First-principles data

| Compound | Space group | Case | Functional | Remark | Electron affinity [eV] | experiment |
|---|---|---|---|---|---|---|
| ordered PbS₀.₅Se₀.₅ | P4mm | (110) surface plane, t_film = 15.3 Å | HSE06@PBE | - | 3.6 | - |
| zirconium(IV) sulfide | P3̄m1 | atomically thin sheet, 3 monolayers | PBE+D3(BJ) | - | 5.4 | - |
| ordered In₀.₅Al₀.₅Sb | P3m1 | (112̄0) surface plane, t_film = 4.5 Å | DFT-LDA | - | 3.9 | - |
| WSeTe | P3̄m1 | atomically thin sheet, 1 layer thick | DFT-LDA | doubtful | 4.3 | - |
| rutile germania | - | (001) surface plane, t_film = 4.4 Å | GGA-PBE | - | 6.4 | - |
| scandium tantalate | I4̄m2 | (100) surface plane, t_film = 3.9 Å | GGA-PBEsol | - | 3.2 | - |
| rhombohedral molybdenum disulphide | - | atomically thin sheet, 3 monolayers | HSE06@PBE | doubtful | 3.9 | MoS2 (P63/mmc): electron affinity 4 eV |
| magnesium metasilicate | C2/m | (001) surface plane, t_film = 11.1 Å | GGA-PBE | - | 3.5 | - |
| BiSb₃SeTe₅ | Cm | (010) surface plane, t_film = 4.3 Å | r²SCAN+D3(BJ) | - | 3.5 | - |
| ScGaN2 | P3m1 | (11-20) surface, 6.7 Å film | GGA-PBEsol | - | 2.5 | - |
| 2H beta-gallium(II) selenide | - | atomically thin sheet, 4 monolayers | PBE+D3 | - | 3.9 | GaSe (phase not stated): electron affinity 3.35 eV |
| BaAsBr | Cc | (010) surface plane, t_film = 9.8 Å | HSE | doubtful: the cells may differ in a second way, such as a distortion that only some of them made, so their differences needn't come from the stated change | 3.0 | - |
| yttrium niobate | P2/c | (001) surface plane, t_film = 5.3 Å | GGA-PBE | - | 3.2 | - |
| Rb₂LiRhCl₆ | P3̄m1 | (101̄0) surface plane, t_film = 11.9 Å | GGA-PBEsol | - | 3.5 | - |
| ordered Ga₀.₅Al₀.₅N | P3m1 | (112̄0) surface plane, t_film = 7.9 Å | DFT-LDA | - | 4.0 | - |
| WSSe | P-3m1 | sheet, 1 layer | HSE06@PBE | doubtful | 3.7 | - |
| YSc₂N₃ | - | (110) thin film, ~9 Å slab cut parallel to the {100} planes of the cubic parent structure | r²SCAN0 | - | 2.2 | - |
| ordered W₀.₅Mo₀.₅Te₂ | Cm | atomically thin sheet, 2 monolayers | DFT-LDA | doubtful | 4.1 | - |
| GaIn2NAs2 | I-4m2 | (100) surface, 4.0 Å film | GGA-PBE | - | 4.3 | - |
| In2SeS | R3m | sheet, 1 layer | r²SCAN+D3(BJ) | doubtful | 4.4 | - |
| SnSi₂N₄ | P2₁/m | (010) surface plane, t_film = 6.1 Å | PBEsol+D3(BJ) | - | 5.1 | - |
| ordered AlP₀.₅Sb₀.₅ | R3m | (112̄0) surface plane, t_film = 4.1 Å | r²SCAN | - | 3.6 | - |
| Ga₂NP | P3m1 | (112̄0) surface plane, t_film = 3.5 Å | PW91 | - | 3.2 | - |
| indium(III) oxide | C2/m | (100) surface plane, t_film = 11.6 Å | PW91 | - | 5.6 | In2O3 (Ia-3): electron affinity 4.5 eV |